At the DD-PBE0 on HSE06 geometries level, a Ti substitutional on Mg in MgO (charge +1, spin 1/2, about D4h symmetry, nucleus: Mg with 6 O at 2.08 to 2.13 Å, 3.0 Å from the atom with the most spin, mean of 4 alike) (remark: the isotropic part lacks core polarization) shows an isotropic hyperfine constant a(²⁵Mg) of -0.42 MHz and an anisotropic ²⁵Mg hyperfine coupling constant b (A∥ = a + 2b) of -0.16 MHz.